{"formula": "PdCu6Zn", "sg": "P4/mmm", "xc": "MACE-MPA-0 (machine-learned potential)", "remark": "without LO-TO splitting", "ω_max(Γ) [cm⁻¹]": 227}
{"formula": "GdGa3O6", "sg": "#146", "case": "+1.2% uniaxial strain along [0001]", "xc": "PBEsol", "remark": "without LO-TO splitting", "ω_max(Γ) [cm⁻¹]": 660}
{"formula": "calcium peroxide (CaO2)", "sg": "#71", "case": "-0.75% biaxial strain in the (100) plane", "xc": "PBEsol", "remark": "without LO-TO splitting", "ω_max(Γ) [cm⁻¹]": 906}
{"formula": "ordered Sn0.1Si0.9", "sg": "#160", "xc": "PET-MAD-S 1.6 (machine-learned potential)", "remark": "without LO-TO splitting", "ω_max(Γ) [cm⁻¹]": 504}
{"formula": "aluminum monotelluride (AlTe)", "sg": "#225", "xc": "PBEsol", "remark": "without LO-TO splitting", "ω_max(Γ) [cm⁻¹]": 153}
{"formula": "Sc9Hf2Zr", "sg": "#71", "case": "-2.25% uniaxial strain along [010], other dimensions held", "xc": "r²SCAN", "remark": "without LO-TO splitting", "ω_max(Γ) [cm⁻¹]": 215}
{"formula": "Sr3Ag2Cd2P4", "sg": "#164", "xc": "PET-OMat-S (machine-learned potential)", "remark": "without LO-TO splitting", "ω_max(Γ) [cm⁻¹]": 248}
{"formula": "TaMo5", "sg": "#65", "xc": "PBEsol", "remark": "without LO-TO splitting", "ω_max(Γ) [cm⁻¹]": 262}